- a-InGaZnO4 (cooling rate 270 K/ps), Zn atom (bonded to 6 O at 1.96 to 2.44 Å), defect-free, quenched sample 7: r2SCAN (remark: such values missed their lab check; a learned potential made the glass) ⁶⁷Zn NMR quadrupolar coupling parameter C_Q -19.1 MHz, η (EFG) 0.21